Calculated properties

hydrolytic cleavage of the germanium–oxygen bond of the GeO2 model compound GeCl3-OGeH3 by H3O⁺ in aqueous acid, 3 further explicit waters, etchant at 1 mol/L, associative path
functional: ωB97M-V/SMD//B3LYP-D4
remark: this method missed its lab check
relative electronic energy of intermediate 3 (adduct, separated reactants as zero): -26.6 kJ mol⁻¹
electronic energy of TS4 (Ge–O bond cleavage) relative to the separated reactants: -2.4 kJ mol⁻¹
ΔEel(separated reactants → product complex): -27.0 kJ mol⁻¹

aqueous-phase Zr–O bond scission by HF + H3O⁺ in the ZrO2 model cluster Zr(OH)2F-OZr(OH)3, 3 further explicit waters, etchant at 1 mol/L, its parts already together, a path on which the metal first binds the new group
functional: ωB97M-V/SMD//B3LYP-D4
remark: this method missed its lab check; includes the metal's uptake of water; the metal may hold too few waters; forms with a further bridge, which can be much lower, were left out
electronic energy of the third intermediate relative to the separated reactants (with the bond whole and a new group other than water on the metal): -219.7 kJ/mol
electronic energy of TS4 (Zr–O bond cleavage) relative to the separated reactants: -206.1 kJ mol⁻¹
ΔEel(separated reactants → product complex): -230.8 kJ mol⁻¹

the aqueous cleavage of the Si-N bond of Si(NH2)2(OH)-NHSiH3 (a cluster model of silicon nitride) by HF with H3O⁺, 3 further explicit waters, etchant at 1 mol/L, its parts already together, associative path
functional: ωB97M-V/SMD//B3LYP-D4
remark: this method missed its lab check
relative electronic energy of intermediate 3 (adduct, separated reactants as zero): -185.5 kJ mol⁻¹
electronic energy of the fourth transition state relative to the separated reactants (3 H transfers): -159.6 kJ/mol
E_rel of intermediate 4 (adduct, electronic energy, zero at isolated reactants): -228.8 kJ mol⁻¹
electronic energy ΔE of transition state 5 (Si–N scission) with respect to the free reactants: -194.9 kJ mol⁻¹
ΔEel(separated reactants → product complex): -226.5 kJ mol⁻¹

the aqueous cleavage of the Si-O bond of SiF3-OSi(CH3)3 (a cluster model of a silylated oxide or low-k film) by HF with H3O⁺, 3 further explicit waters, etchant at 1 mol/L, its parts already together, associative path
functional: ωB97M-V/SMD//B3LYP-D4
remark: this method missed its lab check
relative electronic energy of intermediate 3 (adduct, separated reactants as zero): -66.5 kJ mol⁻¹
electronic energy of TS4 (Si–O bond cleavage) relative to the separated reactants: -29.3 kJ mol⁻¹
ΔEel(separated reactants → product complex): -38.2 kJ mol⁻¹